DFT results

| crystal | space group | method | result |
|---|---|---|---|
| PuMg2CrH8 | P-3m1, trigonal | HSE06 hybrid DFT | theoretical Eg 0.00 eV |
| Cr2RuIr5 | Amm2, orthorhombic | r2SCAN meta-GGA | Cr 3d contribution to N(EF) in states per eV per Cr atom 1.00; Ru 4d contribution to N(EF) in states per eV per Ru atom 0.71; Ir 5d contribution to N(EF) in states per eV per Ir atom 0.52 |